First-principles data

| compound | symmetry | theory | remark | result |
|---|---|---|---|---|
| Ti2Ge5C7 | R3m, no. 160 | r2SCAN+SOC | - | hole eff. mass (directional harmonic avg.) 0.521 m0 |
| RbPbSbBr2Cl4 | C2 | PBEsol | doubtful | hole eff. mass (directional harmonic avg.) 3.211 m0 |
| Zn2GeSiN4 | I-4, no. 82 | PBEsol | doubtful | hole eff. mass (directional harmonic avg.) 0.679 m0 |
| Ge3PO4F3 | P1 | PBEsol | doubtful | hole eff. mass (directional harmonic avg.) 2.262 m0 |
| BaAu2O2 | I41/amd | r²SCAN | - | hole eff. mass (directional harmonic avg.) 0.471 m0 |
| CsRb2InCl6 | R3, no. 146 | optB88-vdW | doubtful | hole eff. mass (directional harmonic avg.) 7.111 m0 |
| AuSiAs | R3m, no. 160 | WC | - | hole eff. mass (directional harmonic avg.) 0.250 m0 |
| K2Al2Se3Te | C2, no. 5 | r2SCAN+D3(BJ)-ATM | - | hole eff. mass (directional harmonic avg.) 0.773 m0 |
| PbAg2Se2 | P-3m1 | BLYP | doubtful | hole eff. mass (directional harmonic avg.) 0.879 m0 |
| RbBiSe2 | R-3m, no. 166 | TASK | doubtful | hole eff. mass (directional harmonic avg.) 0.886 m0 |
| Ca2CdI5Br | Cm, no. 8 | r2SCAN+D3(BJ) | doubtful | hole eff. mass (directional harmonic avg.) 0.845 m0 |
| CuHg2AlSe2S2 | Fmm2, no. 42 | r²SCAN | - | hole eff. mass (directional harmonic avg.) 0.209 m0; maximum zone-centre vibrational frequency of the computational cell 396.8 1/cm; mixing enthalpy with respect to I-42m CuHg2AlS4 and I-42m CuHg2AlSe4 6.705 meV/atom |
| Zn3SiGe2P6 | C2, no. 5 | r2SCAN+SOC | - | hole eff. mass (directional harmonic avg.) 0.249 m0; mixing enthalpy with respect to P-4m2 ZnGeP2 and P-4m2 ZnSiP2 -0.522 meV/atom |
| SrTl2O2 | R-3m, no. 166 | OFR2 | doubtful | hole eff. mass (directional harmonic avg.) 0.685 m0 |
| Ga2Si2O7 | C2/m, no. 12 | TASK | - | hole eff. mass (directional harmonic avg.) 1.770 m0 |
| AgNaSn2I6 | R3 | r²SCAN | - | hole eff. mass (directional harmonic avg.) 0.370 m0 |
| CsGeO6I | P312, no. 149 | WC | doubtful | hole eff. mass (directional harmonic avg.) 5.491 m0 |
| In2MnSnS4 | I-42m, no. 121 | r²SCAN | - | hole eff. mass (directional harmonic avg.) 0.613 m0; maximum zone-centre vibrational frequency of the computational cell 357.2 1/cm; maximum local spin moment 4.365 μ_B |
| beta-BaHfP2O8 | - | LDA | doubtful | hole eff. mass (directional harmonic avg.) 1.881 m0 |
| Ag2Zn2AlGaTe6 | P1, no. 1 | r²SCAN | doubtful | hole eff. mass (directional harmonic avg.) 0.632 m0 |
| BaSr2S3 | Immm, no. 71 | PBEsol | - | hole eff. mass (directional harmonic avg.) 0.734 m0; Voigt–Reuss–Hill shear modulus 17.38 GPa; isotropic Young's modulus in the Voigt–Reuss–Hill (VRH) scheme 45.74 GPa; ν_H 0.316; aggregate compressional wave velocity V_P 4.124 km s⁻¹ |
| GaPSe4 | P-42c, no. 112 | rVV10 | - | hole eff. mass (directional harmonic avg.) 0.915 m0; Voigt–Reuss–Hill shear modulus 8.18 GPa; isotropic Young's modulus in the Voigt–Reuss–Hill (VRH) scheme 21.48 GPa; elastic constant C11 52.83 GPa; elastic constant C12 2.81 GPa |
| BaTiN2 | I-42d, no. 122 | r²SCAN | - | hole eff. mass (directional harmonic avg.) 0.693 m0 |
| MgIn2PbCl6 | R3, no. 146 | PBEsol | doubtful | hole eff. mass (directional harmonic avg.) 4.180 m0 |